Formula, Space group, Case, Functional, Result
Rh3Si2, P-3m1, "(0001) surface, 15.1 Å film", PBEsol, density of states within about 0.2 eV of the Fermi level 0.447 states/eV per atom
Ge-I, -, "substitutional As dopant (As_Ge), 1 of 32 replaced", LDA, density of states within about 0.4 eV of the Fermi level 0.188 states/eV per atom
ZrSi2, -, "(001)-oriented film, ca. 9 Å thick", PBE, density of states within about 0.2 eV of the Fermi level 0.384 states/eV per atom
tetragonal ordered PbTe0.5S0.5, P4/mmm, "I replacing Te (I_Te), 1 of 8 replaced", MACE-MPA-0 (machine-learned potential), substitution energy 0.19 eV